DFT results

Within r2SCAN+rVV10, an O atom (bonded to C) of intact adsorbed CO on adsorbate-free Ru (0001) facet (coverage 0.99 per nm²) is found to have a bond length O-C of 1.15 Å and a height above the adsorbate-free surface's top heavy atom of 3.1 Å.